Calculated properties

formula & space group & case & theory & result \\
\hline
MgMnFe$_{2}$N & P4/mmm & - & PBEsol+DMFT & largest lasting magnetic moment of any d shell in the paramagnetic regime 2.016 Bohr magnetons; largest unscreened (instantaneous) d-shell local moment 2.644 Bohr magnetons \\
Zr6CBi & R-3 & - & MS-B86bl & volume 21 Å³/atom \\
In$_{6}$PAs$_{5}$ & C222 & +3% biaxial strain in the (100) plane & DFT (r2SCAN) & volume 29 Å³/atom \\
MgInMnCl$_{6}$ & P312 & - & PBEsol+DMFT & largest lasting magnetic moment of any d shell in the paramagnetic regime 4.835 Bohr magnetons; largest unscreened (instantaneous) d-shell local moment 4.852 Bohr magnetons \\
orthorhombic BeSiN$_{2}$ & Pna2$_{1}$ & -2.4% uniaxial strain along [010] & DFT (PBEsol) & calculated minimum direct band gap 5.051 eV \\
CuSbSeTe & R-3m & - & B3LYP & calculated minimum direct band gap 1.375 eV \\
Ga$_{2}$SSe$_{2}$ & Cc & - & DFT (PBEsol) & static relative permittivity 11 \\
Au & P6/mmm & - & DFT (r2SCAN) & D(E) averaged from about 0.2 eV below to about 0.2 eV above E$_{F}$ 0.258 states/eV per atom; mean Fermi velocity ⟨v$_{F}$⟩ 15.09 10⁵ m/s \\